First-principles data

Crystal, System, Theory, Remark, Quadrupole coupling C_Q of ⁷¹Ga [MHz]
amorphous gallium-zinc oxide (5:1 Ga:Zn), "Ga atom (bonded to 5 O at 1.88 to 2.06 Å), defect-free, quenched sample 6", r2SCAN with semicore states, such values missed their lab check; a learned potential made the glass, -6.2